Calculated properties

rhombohedral AuInSe2 (R-3m), temperature: 300
functional: DFT-r2SCAN
lattice thermal conductivity along [001] at 300 K obtained by solving the BTE with r2SCAN force constants: 6.11 W/(m K)

tetragonal ZnSe2 (P-42_1m), temperature: 300, grain: 20
functional: r²SCAN+rVV10
lattice thermal conductivity along [001] at 300 K obtained by solving the BTE with r2SCAN force constants: 1.53 W/(m K)

monoclinic Sr2PdO3 (C2/c), temperature: 300
functional: DFT-r2SCAN
lattice thermal conductivity along [001] at 300 K obtained by solving the BTE with r2SCAN force constants: 2.28 W/(m K)

orthorhombic Mg3ZnS4 (Pmn2_1), temperature: 300
functional: DFT-r2SCAN
lattice thermal conductivity along [001] at 300 K obtained by solving the BTE with r2SCAN force constants: 14.75 W/(m K)

monoclinic PbZrO4 (P2/c), temperature: 300, grain: 20
functional: DFT-r2SCAN
lattice thermal conductivity along [001] at 300 K obtained by solving the BTE with r2SCAN force constants: 10.37 W/(m K)

monoclinic MgB2O4 (P2_1/c), temperature: 300
functional: DFT-r2SCAN
lattice thermal conductivity along [001] at 300 K obtained by solving the BTE with r2SCAN force constants: 3.80 W/(m K)

zinc blende ZnS, temperature: 300, grain: 1
functional: DFT-r2SCAN
lattice thermal conductivity along [001] at 300 K obtained by solving the BTE with r2SCAN force constants: 36.06 W/(m K)
experiment: thermal conductivity = 0.26 W/(cm K) (zincblende, 300 K)

monoclinic ZnSiAsP (Cc), temperature: 300
functional: DFT-r2SCAN
lattice thermal conductivity along [001] at 300 K obtained by solving the BTE with r2SCAN force constants: 23.95 W/(m K)

orthorhombic Zn3Te2Se (Imm2), temperature: 300
functional: r²SCAN+rVV10
lattice thermal conductivity along [001] at 300 K obtained by solving the BTE with r2SCAN force constants: 11.93 W/(m K)